According to scalar-relativistic r2SCAN, an isolated Si⁰–V⁰ atom pair (μ < 0 if V is δ−, lowest-energy electronic solution found) has a μ at 1 Å separation of 2.87 D, a μ at 1.1 Å separation of 3.14 D, a μ at 1.2 Å separation of 3.22 D, a μ at 1.3 Å separation of 1.23 D, a μ at 1.4 Å separation of 0.36 D and a μ at 1.5 Å separation of 0.98 D.